DFT results

crystal	symmetry	method	result
HgCrO4	Cmcm	r²SCAN+rVV10	change of the mean refractive index with pressure 22.51 10⁻³ per GPa; largest stress-optic coefficient 82.73 per TPa; largest acousto-optic figure of merit for longitudinal sound 48.69 10⁻¹⁵ s³/kg
sodium indium selenide NaInSe₂	R-3m	r²SCAN+rVV10	change of the mean refractive index with pressure 1.76 10⁻³ per GPa; largest stress-optic coefficient 12.1 per TPa; largest acousto-optic figure of merit for longitudinal sound 12.55 10⁻¹⁵ s³/kg; largest Brillouin figure n⁷p²/ρv 180.5 10⁻⁹ m² s/kg